Calculated properties

1. monoclinic HfO2(-111) hydroxylated to 2.3 bridged and 2.3 terminal OH groups/nm², surface Hf atom (bonded to 5 O, and to C of the adsorbate; 1.8 Å below the adsorbate-free surface's top heavy atom) beside intact adsorbed CH2, coverage 0.76 per nm²: r²SCAN on r²SCAN+rVV10 geometries (remark: at best metastable, as a reacted form is lower; a bond of the surface opens) ground-state QTAIM charge of Hf 2.55 e, Bader charge on core-ionised Hf, counting the hole's positive charge 2.63 e